formula & space group & theory & bulk modulus B$_0$ [GPa] & experimental value \\
\hline
CaZrO$_3$ & Cmcm, no. 63 & SevenNet-l3i5 (machine-learned potential) & 129 & CaZrO3 (GdFeO3-type perovskite, Pnma): bulk modulus 154 GPa (isothermal, from high-pressure compression) \\
Lu$_5$ScAl$_2$N & I4mm, no. 107 & DFT-r2SCAN & 75 & - \\
Ti$_4$CP$_2$N & P$\bar{3}$m1, no. 164 & DFT-PBEsol & 206 & - \\
LiCdInTe$_2$Se & P1, no. 1 & DFT-PBEsol & 30 & - \\
Ni$_5$Cu$_6$ & C2/m, no. 12 & SevenNet-0 (machine-learned potential) & 172 & - \\
CsK$_3$Hf$_4$Te$_8$ & R3m, no. 160 & PET-OMat-S (machine-learned potential) & 32 & - \\
Co$_4$P$_4$TeSe$_3$ & Pc, no. 7 & DFT-r2SCAN & 131 & - \\
Mg$_3$HgSe$_2$Te$_2$ & Amm2, no. 38 & DFT-PBEsol & 42 & - \\
HfCrFeAl & F$\bar{4}$3m, no. 216 & DFT-r2SCAN & 134 & - \\
LaNiGe & P63/mmc & PET-OMat-S (machine-learned potential) & 83 & - \\
RuCu6Ni2 & Immm & MACE-MPA-0 (machine-learned potential) & 155 & - \\
TiCo$_2$Ni$_3$Al$_4$ & P4mm, no. 99 & DFT-PBEsol & 181 & - \\